r²SCAN predicts that orthorhombic Co₄FeV₃ [#38] has a calculated energy gap of 0.00 eV.